Calculations on a surface Ir atom (bonded to 9 Ir, and to C of the adsorbate; 0.1 Å above the adsorbate-free surface's top heavy atom; one of 4 alike) beside intact adsorbed hexafluorobutadiene on adsorbate-free Ir (111) facet (coverage 0.98 per nm²) with r2SCAN ΔSCF on r2SCAN+rVV10 geometries (remark: its lab check passed, but had no case like this) yield an Ir 4f7/2 binding energy (referenced to the Fermi level, calibrated to one measured line) of 60.56 eV, an Ir 4f7/2 core-level shift with respect to the substrate line of -0.25 eV, an Ir 4f7/2 XPS shift due to initial-state effects, measured from the substrate's own peak of -0.44 eV and a final-state contribution to the Ir 4f7/2 core-level shift relative to the substrate peak of 0.19 eV.